## Al migration along the hcp Ru (20-21)[1-210] symmetric tilt GB
r2SCAN results
remark: this method missed its lab check
substitutional Al energy relative to the most stable Al site there: 0.00 eV
energy of the Al_Ru–v_Ru pair above the most favourable Al configuration there: 1.86 eV

## Al diffusion along the coincidence interface of Cu(111) with two sheets of graphene, matched at 12:13 surface cells, rotated by 16.1°, graphene strained by -1.5% and -1.5%
rev-vdW-DF2 results
remark: the same calculation in r2SCAN missed its lab check; an idealized interface
substitutional Al energy relative to the most stable Al site there: 0.00 eV
energy of the Al_Cu–v_Cu pair above the most favourable Al configuration there: 0.84 eV
energy of interstitial or interstitialcy Al above the most favourable Al configuration there: 0.84 eV